{"compound": "RuI3", "space_group": "P-31m", "system": "sheet, 2 layers", "method": "PBEsol+DMFT", "largest long-lived d-shell local moment in the paramagnetic state [μ_B]": 0.643, "instantaneous d-shell moment (maximum over sites) [μ_B]": 1.480, "mass enhancement m*/m": 1.744}
{"compound": "ordered Sr0.7Ca0.3", "space_group": "C2/m", "system": "Sc-on-Sr substitution (ScSr) (site 3 of 4), Sc doping level: 7.14%", "method": "r²SCAN", "DOS within ~0.4 eV of EF [states/eV per atom]": 1.310}
{"compound": "Bi5AuCa8", "space_group": "I-4", "system": "neutral Ca-on-Bi antisite defect (CaBi) (site 2 of 2), 28-atom host supercell, chemical potentials taken from the elemental phases", "method": "r²SCAN", "energy of formation [eV]": 3.56}
{"compound": "Ta5Te2", "space_group": "I4/mmm", "method": "rVV10", "remark": "without LO-TO splitting", "maximum zone-center phonon frequency (no LO-TO splitting) [1/cm]": 173}
{"compound": "MnAgSe2", "space_group": "P-3m1", "method": "PBEsol+DMFT", "largest long-lived d-shell local moment in the paramagnetic state [μ_B]": 4.044, "instantaneous d-shell moment (maximum over sites) [μ_B]": 4.152}
{"compound": "(100) ordered Ga0.6Al0.4P surface", "space_group": "C2", "system": "slab thickness = 4.3 Å", "method": "LDA", "IP [eV]": 5.14}
{"compound": "weissbergite (thallium antimony sulfide)", "space_group": "P-1", "system": "(100) facet, slab thickness = 8.6 Å", "method": "sX-LDA", "remark": "doubtful: it includes the strain energy of another functional's geometry", "surface energy per unit area [J m⁻²]": 0.27}
{"compound": "InZnHf4C2", "space_group": "P-6m2", "system": "Cd-on-In substitution (CdIn), 1 out of 4", "method": "SCAN+rVV10", "remark": "doubtful: it includes the strain energy of another functional's geometry", "substitution energy [eV]": 0.79}
{"compound": "(11-20) Nb10Ge7 surface", "space_group": "P-31m", "system": "slab thickness = 7.8 Å", "method": "r2SCAN+rVV10", "E_vac − EF [eV]": 4.12}
{"compound": "Zn2PdBa", "space_group": "Cmcm", "system": "Co-on-Pd substitution (CoPd), 1 out of 8", "method": "r²SCAN", "lattice constant a [angstrom]": 4.217, "length of lattice vector b [angstrom]": 11.61, "unit-cell edge length c [angstrom]": 7.571, "average bond length at the dopant site (6 nearest neighbors) [angstrom]": 2.480, "relative change in mean atomic volume [%]": -1.077}
{"compound": "Co4Cr3MnGe4", "space_group": "C2/m", "method": "PBEsol", "formation enthalpy [eV atom⁻¹]": -0.13}
{"compound": "Ir2Cr", "space_group": "P-62m", "method": "PET-OMat-S (machine-learned potential)", "wavenumber of the lowest-lying optical phonon at the Brillouin zone centre (negative if imaginary) [1/cm]": 90.97}
{"compound": "Sn4AuCo", "system": "(10-10)-oriented film, film thickness ~8 Å, {211}-oriented with respect to the parent cubic axes", "method": "HSE06", "E_vac − EF [eV]": 4.45}
{"compound": "Pt4Rh4Ru", "space_group": "I4/mmm", "method": "PBEsol", "remark": "without LO-TO splitting", "maximum zone-center phonon frequency (no LO-TO splitting) [1/cm]": 223}
{"compound": "Al5BN6", "space_group": "P-62m", "method": "r2SCAN+rVV10", "Γ-point frequency of the computational cell's topmost phonon branch [1/cm]": 1064}
{"compound": "FeTiTa", "space_group": "Imma", "method": "AM05", "DOS within ~0.4 eV of EF [states/eV per atom]": 0.982, "spin polarization around the Fermi energy [%]": 9.64, "maximum spin magnetic moment on a single atom [μ_B]": 1.052}